With GGA-PBEsol, we obtain for RbAgO (P4/nmm) (remark: doubtful) a reciprocal of the direction-averaged inverse hole effective mass of 2.779 mₑ.
Calculations on NaGaSe2 (P-6m2) with revPBE+D3(BJ) (remark: doubtful: the cell isn't fully relaxed) yield a volume of 26 Å³ per atom.
With GGA-PBEsol, we obtain for TiTaNbCo9 (P4mm) ((001) plane strained biaxially by +2.4%) (remark: doubtful) an E_strain of 14.62 meV atom⁻¹.
With GGA-PBE, we obtain for HZO (HfZrO4) (I41/a) (remark: doubtful: it includes the strain energy of another functional's geometry) a formation energy per atom of -3.5 eV per atom.